Computed values

r2SCAN+rVV10 predicts that the (10-10) surface of Tm6FeSb2 [P-62m] (ending in Tm over Sb) has a surface energy σ of 1.14 J m⁻².
r²SCAN gives a (10-11) slab of Ag1 Ba6 Pd2 [P-31m] (outermost layer Ba, subsurface Ba and Pd) a surface energy σ of 0.41 J m⁻².
r²SCAN gives a (10-10) slab of Cr2P (dichromium phosphide) [P-62m] (outermost layer Cr, subsurface P) a surface energy σ of 1.50 J m⁻².
r2SCAN+U gives the (010) surface of Sr2SnVO6 [P21/c] (ending in O over O and Sr2SnVO2) a surface energy σ of 1.25 J m⁻².
r²SCAN predicts that a (10-14) slab of Al4 Ge2 Ni1 Y1 [R-3m] (outermost layer Al, subsurface Al and Ge) has a surface energy σ of 1.05 J m⁻².
r2SCAN+rVV10 gives a (100) slab of Au2 Te3 Ti1 [C2/m] (outermost layer Au, subsurface Te) a surface energy σ of 0.33 J m⁻².
r²SCAN gives a (001) slab of Cu1 Fe2 In1 Se4 [I-42m] (outermost layer half a plane of Fe, subsurface 2 Se) a surface energy σ of 0.63 J m⁻².
r²SCAN predicts that a (110) slab of Cu1 K1 Na2 O2 [I4mm] (outermost layer half a plane of Na, subsurface KCuO2) has a surface energy σ of 0.49 J m⁻².
r2SCAN+rVV10 gives a (101) slab of Ba2 O1 Te1 [P4/nmm] (outermost layer Te, subsurface Ba) a surface energy σ of 0.80 J m⁻².
r²SCAN gives a (010) slab of Ca1 Mg2 Pt1 [Pnma] (outermost layer Mg, subsurface CaPt) a surface energy σ of 0.86 J m⁻².
r²SCAN gives the (112) surface of NaReO4 [I41/a] (ending in O over O, O and O) a surface energy σ of 0.23 J m⁻².
r2SCAN+rVV10 gives a (001) slab of CuC4N2H4Cl2 [C2/m] (outermost layer Cl, subsurface 2 H) a surface energy σ of 0.26 J m⁻².
r²SCAN gives a (100) slab of Cd1 Ni4 Tm1 [F-43m] (outermost layer half a plane of Tm, subsurface 2 Ni) a surface energy σ of 1.98 J m⁻².
r2SCAN+U+rVV10 gives a (101) slab of CoPO3F·3H2O [P-1] (outermost layer O, subsurface FH) a surface energy σ of 0.39 J m⁻².
r²SCAN predicts that the (101) surface of Ba2Nb5O9 [P4/mmm] (ending in half a plane of NbO over BaNbO) has a surface energy σ of 1.77 J m⁻².
r2SCAN+rVV10 gives a (100) slab of Ba1 Bi3 [Pm-3m] (outermost layer half a plane of Bi, subsurface BaBi) a surface energy σ of 0.58 J m⁻².
r²SCAN predicts that a (10-10) slab of Al2(HPO3)3 (aluminum phosphite) [P6_3/m] (outermost layer H, subsurface P) has a surface energy σ of 0.55 J m⁻².
r²SCAN predicts that a (10-11) slab of Al1 Fe3 Sc2 [P6_3/mmc] (outermost layer half a plane of Al, subsurface ScFe) has a surface energy σ of 1.96 J m⁻².
r²SCAN predicts that the (100) surface of paramontroseite VO2 [Pnma] (ending in O over V) has a surface energy σ of 0.50 J m⁻².
r²SCAN predicts that a (101) slab of ThCr2Si2-type SrCo2Si2 (outermost layer Si, subsurface Co) has a surface energy σ of 1.62 J m⁻².
r²SCAN predicts that a (010) slab of Ca1 F8 Zn3 [Cm] (outermost layer Ca1 F8 Zn3, subsurface Ca1 F8 Zn3) has a surface energy σ of 0.46 J m⁻².
r²SCAN predicts that a (100) slab of B4 Dy1 Mo1 [Pbam] (outermost layer B (out of DyMoB), subsurface B, DyMoB (out of DyMoB2) and B) has a surface energy σ of 2.91 J m⁻².
r²SCAN gives a (001) slab of Ge2 Ru2 Sm1 [I4/mmm] (outermost layer half a plane of Sm, subsurface Ge) a surface energy σ of 1.27 J m⁻².
r²SCAN gives the (10-10) surface of LaYNi2P2 [P-3m1] (ending in Ni (out of NiP) over P (out of NiP) and LaY) a surface energy σ of 1.50 J m⁻².
r²SCAN gives a (10-14) slab of Ba1 Mo2 O12 P3 [R-3c] (outermost layer 2 O, subsurface Mo) a surface energy σ of 0.89 J m⁻².
r²SCAN predicts that a (111) slab of Heusler LuPd2In (outermost layer half a plane of In, subsurface Pd) has a surface energy σ of 1.46 J m⁻².
r2SCAN+U gives a (12-1) slab of H3 La3 O8 V1 [P2_1/m] (outermost layer H (out of VOH), subsurface O, H, O2H, O, VO (out of VOH) and La) a surface energy σ of 0.65 J m⁻².
r2SCAN+rVV10 predicts that a (310) slab of Sb4 Sc5 Te1 [I4/m] (outermost layer Sb4 Sc5 Te1, subsurface Sb4 Sc5 Te1) has a surface energy σ of 0.69 J m⁻².
r²SCAN gives a (110) slab of B2 Co9 Si4 [I-42m] (outermost layer half a plane of CoSi2, subsurface 2 Co) a surface energy σ of 2.41 J m⁻².
r²SCAN gives the (10-12) surface of BiScTeO6 [P-31c] (ending in O over O and O) a surface energy σ of 0.85 J m⁻².
r²SCAN gives a (011) slab of Al1 Fe1 Ga1 [Pmmm] (outermost layer half a plane of Fe, subsurface GaAl) a surface energy σ of 1.80 J m⁻².
r2SCAN+rVV10 predicts that the (100) surface of BaBAsS4 [Pnma] (ending in S over BAs, 2 S and S) has a surface energy σ of 0.33 J m⁻².